compound	space group	theory	bulk modulus B0 [GPa]
GaMoNbSc	P4mm, tetragonal	PET-OMat-S (machine-learned potential)	118
Ni2Co2RhNb	Imm2, orthorhombic	PET-OMat-S (machine-learned potential)	206
NiC2N2Se2	C2/m, monoclinic	rVV10	27
ordered ZnSe0.25S0.5Te0.25	Pmm2, orthorhombic	rVV10	27